Computed values

According to r2SCAN+rVV10, the reaction P-O + H2O → P-OH + H-O of one molecule with one P-O bond in borophosphosilicate glass with three B and two P to 14 Si (modelled as Si28B6P4O75) (at one 1.56 Å bond picked as typical, with the attacked P bonded to 4 O, and the leaving O to 1 P and 1 Si at an angle of 151° to the bond, in the product) (remark: the glass is a bond-switching model) has a Bader charge of the attacked P of 3.76 e, a Bader charge of the leaving O of -1.52 e, a Bader charge of the molecule's O of -1.43 e and a Bader charge of the transferred H of 0.70 e.